Au2GeS3 (Cmc21) by r2SCAN and r2SCAN+rVV10 (remark: signs depend on the cell's orientation) => linear electro-optic coefficient r23 1.95 pm/V, linear electro-optic coefficient r13 1.82 pm/V, linear electro-optic coefficient r42 1.79 pm/V, linear electro-optic coefficient r51 1.53 pm/V, linear electro-optic coefficient r33 0.26 pm/V
ZnAlON (#26), free holes by HSE06 with spin–orbit coupling => S (900 K, doping 1e+18 cm⁻³) 759 μV K⁻¹, S (900 K, doping 1e+19 cm⁻³) 560 μV K⁻¹, S (900 K, doping 1e+20 cm⁻³) 363 μV K⁻¹, S (900 K, doping 1e+21 cm⁻³) 176 μV K⁻¹
CaHfS3 (Pnma), electrons by r2SCAN with spin–orbit coupling => S (600 K, doping 1e+18 cm⁻³) -662 μV K⁻¹, S (600 K, doping 1e+19 cm⁻³) -465 μV K⁻¹, S (600 K, doping 1e+20 cm⁻³) -276 μV K⁻¹, S (600 K, doping 1e+21 cm⁻³) -102 μV K⁻¹
half-Heusler TiPtSn by r2SCAN => dE_g/dT at room temperature -0.20 meV/K, ΔE_g(ZPR) -32 meV, band gap renormalization at room temperature -73 meV, band gap shift ΔE_g at room temperature relative to 0 K -41 meV, orientationally averaged clamped-ion permittivity 18.20